Formula; Symmetry; Case; Theory; Remark; Result
Pd_n cluster (n = 2) on silylated α-cristobalite SiO₂(101) (OSiMe3 coverage 2.4 nm⁻², OH coverage 2.4 nm⁻²); -; unreacted with the surface; PBEsol; "the same calculation in r2SCAN+rVV10 missed its lab check; may include a change of the surface itself; an atom lies within the surface; rests on an intact structure that is metastable against reacting with the surface"; energy difference between heaped or upright and flat-lying structures (former minus latter) 0.45 eV
gaseous MnH(CO); -; name: carbonylhydridomanganese; binary-encounter-Bethe (BEB) theory on G0W0 levels//ωB97X-D3(BJ); not checked against measurements; "Maxwellian EII rate coefficient at kT_e = 2 eV 4.1e-16 m³/s; Maxwellian EII rate coefficient at kT_e = 3 eV 2.4e-15 m³/s; Maxwellian EII rate coefficient at kT_e = 5 eV 1.2e-14 m³/s; Maxwellian EII rate coefficient at kT_e = 10 eV 5.6e-14 m³/s"
ZrCp(NMe₂)₃ on the bare (0001) face of Ru; -; coverage 0.99 per nm², intact; r2SCAN+rVV10; partly dissociated, with a bond stretched by over 18%; "length of the shortest adsorbate-to-surface Zr-Ru bond 2.74 angstrom; length of the shortest adsorbate-to-surface C-Ru bond 2.12 angstrom; largest Δd(Zr-C) on adsorption 2.256 angstrom; largest Δd(C-C) on adsorption 0.088 angstrom; largest Δd(Zr-N) on adsorption 0.079 angstrom"
hydrogen interstitial defect in amorphous In-Ga-Sn oxide of metal composition In:Ga:Sn = 4:1:1; -; 155-atom sample no. 6, Fermi level at the conduction band minimum, against ½H2; DD-PBE0; "a learned potential made the glass; not checked against measurements"; "formation energy of the most favorable site in the +1 charge state -1.38 eV; lowest formation energy over sites at charge -1, considering only hydride configurations at -1 0.82 eV"
WS₂; -; primary knock-on tungsten atom, 2H polytype, bonded to 6 S, 150-atom cell at 0 K, at r2SCAN+rVV10's lattice, kicked about 3° off [-1010], 38° from pointing at a bonded neighbour, on a line that passes 1.5 Å from the S atom 1.9 Å ahead, one trajectory after a recoil of 32.6 eV; RPBE on r2SCAN geometries; "not checked against measurements; run without spin, though a magnetic state lies lower"; stored energy E_stored of the displacement damage after structural relaxation 10.06 eV
first activated complex in the hydrolysis of the Si-N bond of silicon nitride cluster Si(NH₂)₂(OH)-NHSiH₃ by water in aqueous solution; -; "4 further explicit waters, in pure water, associative path; at this point: Si-O forms"; B3LYP-D4/C-PCM; -; "length of the Si–N bond to the leaving group 1.728 angstrom; magnitude of the imaginary wavenumber 102 cm-1; Si···O distance for the bond being formed 2.343 angstrom; angle between the forming bond and the leaving-group bond 81 °"
Zn4SeS3; P-43m; interstitial Mg, an ordered alloy; r2SCAN with HSE06 band edges; "a lower state may be missing; the guest may have taken a host atom's site; such peaks were too low in GaN"; PL peak position for radiative hole capture by the 0 charge state 1.92 eV
cubic BN (F-43m) containing 5.3×10²¹ cm⁻³ substitutional Be on B sites (6.25% site fraction); -; periodic array of neutral dopants, at the undoped r2SCAN lattice, no spin-orbit coupling; LAK on r2SCAN geometries; not checked against measurements; number of free holes per dopant atom 1
N₂H₄(ads) → NH₂NH(ads) + H(ads) on Mo(110) at a N(CH₃)₂ precoverage of 4.5 nm⁻²; -; 1.12 nm² cell; optB88-vdW//rev-vdW-DF2; "the same calculation in rev-vdW-DF2 missed its lab check on clean surfaces' barriers; the layer rearranges into a higher form than its reference, and a lower one may exist; any barrier to entering the layer is left out"; transition-state energy referenced to the vapour-phase reactant -0.23 eV
a-InGaZnO₄ with 6.9 surface OH sites per nm²; -; band of the O-H stretch of OH bonded to Ga and In (2 modes per cell) at the reacting site before the step O-H* + AlMe3 → O-AlMe2* + CH4, 1.2 nm² cell; r2SCAN+rVV10; "such values missed their lab check in r2SCAN+rVV10; one small patch, and a learned potential made the glass"; "harmonic vibrational frequency (intensity-weighted average) 3788 cm-1; fundamental frequency in the Morse oscillator model 3602 cm-1; harmonic wavenumber with deuterium substituted for hydrogen 2758 cm-1"
aqueous conversion of [Ru(C2H3O2)(OH)(H2O)4] (octahedral, singlet, ligand bound by 1 carboxyl O) to [Ru(C2H3O2)(OH)(H2O)3] (octahedral, singlet, ligand bound by 2 carboxyl O); -; "balanced by liquid water; ligand, in any protonation state: acetate"; r2SCAN-D4/SMD//B3LYP-D4 with no outer waters; not checked against measurements; standard Gibbs energy change at 25 °C 5.7 kJ mol⁻¹
ZrO₂; P4₂/nmc; tetragonal structure, in tension along [100], other stresses relaxed; r²SCAN; "on a k-mesh that may miss the band edges; past the first instability in r2SCAN"; "calculated energy gap E_g at tensile strain ε = 2.5% 4.50 eV; calculated energy gap E_g at tensile strain ε = 5% 4.40 eV; calculated energy gap E_g at tensile strain ε = 7.5% 4.35 eV; calculated energy gap E_g at tensile strain ε = 10% 4.32 eV; calculated energy gap E_g at tensile strain ε = 12.5% 4.31 eV; calculated energy gap E_g at tensile strain ε = 15% 4.37 eV"
amorphous In-Ga-Zn-O (In:Ga:Zn = 10:1:1); -; O atom (neighbours Ga at 1.87 Å (which has 4 O), Zn at 2.07 Å (5 O), In at 2.18 Å (5 O), In at 2.18 Å (6 O)), defect-free, quenched sample 5, 1 eV broadening, energy scale calibrated to ZnO's measured peak; r2SCAN with half a core hole; "not checked against measurements; a learned potential made the glass"; "cross section at the 1st of 3 maxima in the O K-edge NEXAFS spectrum 1.24 Mb; O K-edge XAS peak cross-section (peak 2 of 3) 0.45 Mb; maximum cross-section of the 3rd of 3 peaks in the O K-edge absorption spectrum 0.47 Mb"
fluorite CaF₂; -; Na-O pair (Na_Ca–O_F), charge +2, Cs symmetry, local vibrational mode: the 2nd highest of 2; r²SCAN; "the structure may be metastable in r2SCAN; the structure changed as it relaxed"; change in harmonic vibrational frequency upon ¹⁸O labeling of the ¹⁶O atom of the defect -17.2 cm-1
the aqueous cleavage of the Ge-Ge bond of Ge(OH)F2-GeH3 (a cluster model of germanium) by HF; -; 3 further explicit waters, etchant at 1 mol/L, associative path; ωB97M-V/C-PCM//B3LYP-D4; this method missed its lab check; "Gibbs free energy of the reactant complex relative to the separated reactants at 25 °C 26.1 kJ mol⁻¹; activation free energy ΔG‡ from the isolated reactants to TS1 at 25 °C (H transfer with formation of the Ge-F bond) 22.1 kJ mol⁻¹; G(adduct intermediate) − G(separated reactants) at 25 °C 25.3 kJ mol⁻¹; Gibbs energy ΔG of the second TS (germanium–germanium bond cleavage and hydrogen transfer) relative to the separate reactants at 25 °C 201.5 kJ mol⁻¹; ΔG_PC relative to isolated reactants (T = 25 °C) 34.5 kJ mol⁻¹"
amorphous In-Ga-Zn oxide (In:Ga:Zn = 5:1:6); -; O atom (of those within 4 Å) whose 1s level changes most at an O vacancy (charge +2); r2SCAN with a full core hole; "such values missed their lab check; a learned potential made the glass; some sites aren't minima in HSE06; some sites include a lasting rearrangement of the glass"; "edge-onset shift ΔE in the O K-edge absorption spectrum versus the same atom in the defect-free host, highest of 28 sites 0.29 eV; 1σ spread in the O K-edge onset shift across 28 sites 0.36 eV; O K-edge onset shift relative to the same atom without the defect, averaged over the 3 sites bonded to 2 In and 1 Zn -0.49 eV; O K-edge NEXAFS onset shift from the defect-free reference at the same atom, averaged over 3 sites with 4 In nearest neighbors -0.66 eV; O K-edge XANES onset-energy shift relative to the defect-free host at the same atom, averaged over the 5 sites coordinated by 1 In, 1 Ga and 2 Zn -0.49 eV; O K-edge onset shift relative to the same atom without the defect, averaged over the 5 sites bonded to 1 In and 3 Zn -0.21 eV"